Computed values

Calculations on RbXeF5 in Cm with DFT-HSE06 yield a calculated Eg of 5.5 eV. Calculations on K2RuBr6 in P21/c with DFT-r2SCAN yield an enthalpy of formation of -1.1 eV atom⁻¹. With DFT-r2SCAN, we obtain for monoclinic Rb4ZnFe2GeS8 in P2 a maximum local magnetic moment of 2.94 μ_B and a magnetic polarization J of 0.16 T. Calculations on trigonal BaNi4O8 in P-3m1 with r²SCAN+U yield a calculated density of 4.85 g/cm³.